compound, space group, functional, remark, "energy of mixing ΔE_mix (reference states: BN and BP, both in space group P63mc) [meV/atom]"
B4PN3, #8, r²SCAN+rVV10, doubtful: it includes the strain energy of another functional's geometry, 498.8